Computed values

compound  space group  theory  result
HfCrSi2C4  P3m1  r²SCAN  heat of formation 0.0 eV per atom
CaMnAs  P4/nmm  rVV10  c13 37.75 GPa; c33 70.96 GPa; c44 46.24 GPa; largest on-site spin moment 2.049 μ_B; Poisson's ratio νH in the Hill approximation 0.219